compound	space group	case	method	highest power factor over relaxation time (with a coefficient of at least 100 microvolt per K, 300 K) [×10¹⁰ W/(m K² s)]
TlBr₂	Pnna, no. 52	n-type carriers	HSE06 with spin–orbit coupling	3.2